Computed values

- Ba2AuP in R-3m: MACE-MPA-0 (machine-learned potential) formation enthalpy -0.87 eV/atom